Computed values

Au8Zr (space group I4/mmm, no. 139) by EAM (force field) => volume 18.0 Å³ per atom
Nb2Hf2B3 (space group C2/m, no. 12), +2% biaxial strain in the (001) plane by DFT-PBEsol => density of states within about 0.2 eV of the Fermi level 0.465 states/eV per atom, energy relative to the unstrained cell 10.55 meV/atom, mean in-plane stress, positive in tension 6.015 GPa